Simulation summary

At the r²SCAN level, Ca<sub>3</sub>La<sub>2</sub>Sb<sub>3</sub>O<sub>14</sub> (space group C2/m) shows an electronic density of states at the Fermi level N(E<sub>F</sub>) of 0.29 per eV per atom. At the r²SCAN level, CeNiGa<sub>2</sub> (space group Cmmm) shows an electronic density of states at the Fermi level N(E<sub>F</sub>) of 0.79 per eV per atom. According to r²SCAN, Ba<sub>9</sub>In<sub>3</sub>N<sub>2</sub> (space group P6<sub>3</sub>/mmc) has an electronic density of states at the Fermi level N(E<sub>F</sub>) of 0.64 per eV per atom. At the r²SCAN level, RhIrPt (space group I4mm) shows an electronic density of states at the Fermi level N(E<sub>F</sub>) of 1.33 per eV per atom. According to r²SCAN+U, BaSr<sub>7</sub>Cu<sub>4</sub>Co<sub>4</sub>O<sub>24</sub> (space group Cm) has an electronic density of states at the Fermi level N(E<sub>F</sub>) of 0.47 per eV per atom. At the r²SCAN level, Sr<sub>2</sub>Ca<sub>3</sub>Pt<sub>4</sub> (space group P2<sub>1</sub>/c) shows an electronic density of states at the Fermi level N(E<sub>F</sub>) of 0.36 per eV per atom. According to r²SCAN, Mg<sub>2</sub>NiCr<sub>3</sub>S<sub>8</sub> (space group R-3m) has an electronic density of states at the Fermi level N(E<sub>F</sub>) of 0.15 per eV per atom. At the r²SCAN+rVV10 level, FeNbTe<sub>2</sub> (space group P2<sub>1</sub>/c) shows an electronic density of states at the Fermi level N(E<sub>F</sub>) of 0.27 per eV per atom. According to r²SCAN, ScRuRhGa (space group Pmmm) has an electronic density of states at the Fermi level N(E<sub>F</sub>) of 0.40 per eV per atom. According to r²SCAN, TmPtAs (space group P63/mmc) has an electronic density of states at the Fermi level N(E<sub>F</sub>) of 0.20 per eV per atom. At the r²SCAN level, PdCuAu (space group I4mm) shows an electronic density of states at the Fermi level N(E<sub>F</sub>) of 0.29 per eV per atom. According to r²SCAN, La<sub>12</sub>Fe<sub>6</sub>Sn (space group Im-3) has an electronic density of states at the Fermi level N(E<sub>F</sub>) of 0.95 per eV per atom.